Calculated properties

Gd5Pb3C (P-6c2) / PBE+U / volume 27.3 A^3/atom